Task: estimate the r2SCAN+U result for Sr9Co2Mn5O21 (C2/c, No. 15).
Answer: E(VB) − E(VB−1) in the spin channel of the valence-band maximum 0.00 eV

Q: What does r2SCAN give for Ag5Au4Sb (P-1)?
A: The density of states at the Fermi level is 0.24 per eV per atom.

Task: estimate the r2SCAN+rVV10 result for Cs4NpO5 (I4/m, No. 87).
Answer: electron eff. mass (ab plane) 1.1 m₀ and c-axis electron effective mass 0.73 m₀

Task: estimate the r2SCAN+rVV10 shifted to the HSE06 gap result for KAu2SbS4 (I222, No. 23).
Answer: calculated energy difference ΔE (absorption onset minus band gap) 0.64 eV, photon energy at which the direct absorption coefficient reaches 10 μm⁻¹ 2.59 eV, absorption coefficient at 589 nm from direct transitions 0.22 per μm and ideal solar cell efficiency for a 0.5 μm thick absorber with direct absorption only 13.1 %

Task: estimate the HSE06 result for Co2O3 (R-3c, No. 167).
Answer: calculated direct gap Eg^dir 3.73 eV and calculated Eg^SOC 3.64 eV
In the lab, Co2O3 (phase not stated) shows a band gap of 1.8 eV (approximate value).

Q: What does r2SCAN+rVV10 give for Cs2TaNiS4 (Fddd, No. 70)?
A: The E(VB) − E(VB−1) in the spin channel of the valence-band maximum is 0.06 eV.

Q: What does HSE06 give for SrMnInBr5 (C2/c, No. 15)?
A: The calculated direct gap Eg^dir is 4.26 eV.

Q: What does r2SCAN give for La3Ni4Ge4 (Immm, No. 71)?
A: The mean Bader basin volume V_Bader of La is 21.6 Å3, the mean Bader basin volume V_Bader of Ni is 16.2 Å3 and the mean Bader basin volume V_Bader of Ge is 20.8 Å3.

Q: What does r2SCAN shifted to the HSE06 gap give for Pb2HgO2(SO4) (C2, No. 5)?
A: The static refractive index n(0) is 2.00, the ε∞ is 3.99, the real refractive index (589 nm) is 2.06, the Δn(λ → ∞) is 0.088, the birefringence Δn at 589 nm is 0.087 and the Vd is 23.

Task: estimate the r2SCAN result for Sc3Zr2 (C2/c).
Answer: elastic tensor component C11 125 GPa, elastic tensor component C12 41.4 GPa, elastic tensor component C13 43.8 GPa, elastic tensor component C22 126 GPa, elastic tensor component C23 44.5 GPa and elastic tensor component C33 126 GPa

Q: What does r2SCAN give for NbZn16 (Cmcm, No. 63)?
A: The plasma frequency ωp is 3.09 eV, the Fermi velocity vF (rms) is 4.96 ×10⁵ m/s, the ρλ is 28.3 ×10⁻¹⁶ Ω m², the ωp,min is 2.59 eV, the plasma frequency along the direction where it is highest is 3.58 eV and the resistivity × MFP along the best axis is 23.7 ×10⁻¹⁶ Ω m².

Q: What does r2SCAN+U give for Cu9O2(PO4)4(OH)2 (P-1)?
A: The mean Bader basin volume V_Bader of Cu is 10.6 Å3, the mean Bader basin volume V_Bader of H is 1.5 Å3, the mean Bader basin volume V_Bader of P is 2.7 Å3 and the mean Bader basin volume V_Bader of O is 13.3 Å3.